Calculated properties

amorphous Si40Se60
functional: r²SCAN+rVV10
remark: a learned potential made the glass
density: 3.203 g/cm³
Young's modulus: 17.824 GPa
mean coordination: 2.803
mean bond length: 2.302 Å
formation energy: -0.334 eV/atom

Al₀.₄₁Si₀.₂₉Ge₀.₁₈B₀.₁₂O₁.₇₃ glass
functional: r²SCAN+rVV10
remark: a learned potential made the glass
density: 2.822 g/cm³
Young's modulus: 74.686 GPa
mean coordination of the cations: 4.027
mean bond length: 1.697 Å
formation energy: -2.725 eV/atom

Ga₀.₀₈Si₀.₁₃Te₀.₂₈₄Se₀.₅₀₆ glass
functional: a learned potential
density: 4.357 g/cm³
number density: 30.708 atoms/nm³
mean coordination: 2.488

glassy Co₀.₈₇P₀.₁₃
functional: r2SCAN
remark: a learned potential made the glass
density: 8.41 g/cm³

glassy Co₀.₇₉Hf₀.₁₄W₀.₀₇
functional: r2SCAN
remark: a learned potential made the glass
density: 11.141 g/cm³
mean coordination: 12.52
mean bond length: 2.621 Å
formation energy: 0.032 eV/atom

Si₀.₅₇Hf₀.₂₉Pb₀.₁₄O₁.₈₆ glass
functional: r²SCAN+rVV10
remark: a learned potential made the glass
density: 5.06 g/cm³

Ge₀.₀₇Sb₀.₀₆Te₀.₈Se₀.₀₇ glass
functional: r²SCAN+rVV10
remark: a learned potential made the glass
density: 5.579 g/cm³
Young's modulus: 18.404 GPa
mean coordination: 2.393
mean bond length: 2.776 Å
formation energy: 0.068 eV/atom

amorphous Fe45Co36Zr19
functional: r2SCAN
remark: a learned potential made the glass
density: 7.800 g/cm³
mean coordination: 12.565
mean bond length: 2.687 Å
formation energy: -0.009 eV/atom

Si₀.₄₇Al₀.₃La₀.₂₃O₁.₇₃ glass
functional: a learned potential
density: 3.438 g/cm³
number density: 69.894 atoms/nm³
mean coordination of the cations: 4.760

Ga₀.₆₁In₀.₁₅Zn₀.₁₃Si₀.₁₁O₁.₄₉ glass
functional: r²SCAN+rVV10
remark: a learned potential made the glass
density: 5.138 g/cm³
Young's modulus: 99.151 GPa
mean coordination of the cations: 4.536
mean bond length: 1.915 Å
formation energy: -2.042 eV/atom

Ge₀.₃₂Se₀.₆₈ glass
functional: r²SCAN+rVV10
remark: a learned potential made the glass
density: 4.142 g/cm³
Young's modulus: 15.626 GPa
mean coordination: 2.640
mean bond length: 2.380 Å
formation energy: -0.193 eV/atom

Al₀.₇Si₀.₃O₁.₆₅ glass
functional: a learned potential
density: 2.702 g/cm³
number density: 80.268 atoms/nm³
mean coordination of the cations: 4.287